DFT results

r2SCAN+rVV10 gives the reaction Al-O + NH3 → Al-NH2 + H-O of one molecule with one Al-O bond in Al2O3 glass (breaking one 1.88 Å bond, chosen for its low saddle-point energy, between an attacked Al with 5 O ligands and a leaving O linking 3 Al at 94° and 131° to the bond) (remark: barely checked against measurements; a learned potential made the glass; other bonds change too; probably about 0.2 eV too low, to judge by coupled cluster on molecules; the search is unsure in glasses with a metal; includes the molecule's move from another atom, where it may react more easily; the attacked bond doesn't fully break) an Ea (from the molecule's lowest state next to the bond) of 1.21 eV. HSE06-D3(BJ)//r2SCAN+rVV10 predicts that the etch step (*O)3Si(CH3) + HF(g) → (*O)2SiF(CH3) + *OH (HF breaking the Si-O back bond) on α-cristobalite SiO2(101) slab terminated by 4.9 single Si–OH groups per nm² of surface (1.63 nm² supercell) (remark: not checked against measurements) has an energy change on adsorption of the intact reactant (negative if bound) of -0.59 eV, a product energy relative to the separated reactants of 0.57 eV and a ΔE_rxn (separated reactants → product, best site found) of -0.32 eV. TASK predicts that near-interfacial V_O in model 2 of an amorphous SiO2/InGaZnO4 bilayer, both layers amorphous (5.7 Å from interface 2 on the amorphous SiO2 side) (remark: one site in one model; shallow levels aren't counted) has an equilibrium charge state for EF = E_VBM of a-InGaZnO4 of 2 e and a stable charge state at the CBM of amorphous InGaZnO4 of 0.00 e. DFT-PBEsol predicts that a substitutional Pd impurity at the Co site (Pd_Co) in fluorite-type cobalt disilicide (space group Fm-3m) (remark: not checked against measurements) has a diagonal component of the isotropic elastic dipole tensor, P11 = P22 = P33 (positive for lattice expansion) of 9.9 eV.